DFT results

PbZnSeTe, atomically thin sheet, 2L, θ = 180°, Se atop Te
functional: PET-OMAD-S+D3(BJ) (machine-learned potential)
bilayer E_bind per unit area: 0.300 J m⁻²